{"formula": "Y2SnI2", "sg": "R-3m", "xc": "optB86b-vdW", "net moment [μB per atom]": 0.00}
{"formula": "zinc-doped GaAs with a dopant concentration of 10^19.91 cm⁻³, annealed at 350 °C after growth at 900 °C, an anion share of 0.6 and a hydrogen partial pressure of 10^−3 bar", "xc": "VASP (PBEsol)", "log10 of the holes per cm³": 19.91, "acceptor level [eV]": 0.0212, "log10 of the compensating charge per cm³": 15.33, "supersaturation [eV]": -0.544}